Calculated properties

Cs2KMgInSn3 (#19) was studied in r²SCAN, where its formation enthalpy equals -0.30 eV atom⁻¹. Mg5CrAs4 (#6) was studied in r2SCAN+rVV10, where its formation enthalpy equals -0.61 eV atom⁻¹. Within r²SCAN, HfTi6Mn8Al (#221) is found to have a formation enthalpy of -0.13 eV atom⁻¹. cubic perovskite RbPbCl3 (#221) was studied in r2SCAN+rVV10, where its formation enthalpy equals -1.73 eV atom⁻¹. Ta2RuAu (#123) was studied in r²SCAN, where its formation enthalpy equals -0.21 eV atom⁻¹. Te2S (C2) was studied in r2SCAN+rVV10, where its formation enthalpy equals 0.03 eV atom⁻¹. Within r²SCAN, CaCoCrVSe6 (#2) is found to have a formation enthalpy of -0.96 eV atom⁻¹. Within r²SCAN, ZnIn2GeN4 (#7) is found to have a formation enthalpy of -0.17 eV atom⁻¹. Within r²SCAN, Y2ZnS4 (#62) is found to have a formation enthalpy of -1.98 eV atom⁻¹. Within r2SCAN+rVV10, Fe2PdS4 (#65) is found to have a formation enthalpy of -0.45 eV atom⁻¹. Within r²SCAN, In2AlN2 (#4) (without spin polarization) is found to have a formation enthalpy of -0.64 eV atom⁻¹. IrTeF7 (#14) was studied in r2SCAN+rVV10, where its formation enthalpy equals -1.91 eV atom⁻¹.